Calculations on Ag1 Al8 Au6 Cu1 La4 (I4̄2m) with HSE06 yield a V/N of 21 Å3/atom. With PBEsol, we obtain for Ga2 La1 Ni1 Rh1 (P4/nmm) a formation enthalpy of -0.7 eV/atom. With HSE06, we obtain for the Te4 Ti5 (101) surface (I4/m) (3.4 Å slab) a calculated band gap of 0.6 eV. Calculations on the Ag8 Sc1 Zn2 (110) surface (C2/m) (4.0 Å slab) with r2SCAN yield a mean NN distance of 2.683 angstrom, a slab thickness between the outermost nuclei of 2.722 angstrom and a smallest interatomic separation of 2.601 angstrom. Calculations on the (010) surface of Ti2AgAl3 (Cmmm) (18.6 Å film) with EAM (force field) yield a surface energy γ of 1.3 J/m^2. Calculations on the As3 Cd4 Na1 (112̄0) surface (R3̄m) (4.4 Å slab) with HSE06 yield a conduction band minimum below the vacuum level of 3.6 eV. With LDA, we obtain for Ga2 N3 Ti5 (R3̄m) a density of states within about 0.4 eV of the Fermi energy of 0.473 states/eV per atom. With HSE06, we obtain for substitutional Cu on the Ag site (site 2 of 2) in Ag3 Se4 Sn1 (I4̄2m) (1-in-12 replacement) a density of states within about 0.4 eV of the Fermi energy of 0.499 states/eV per atom.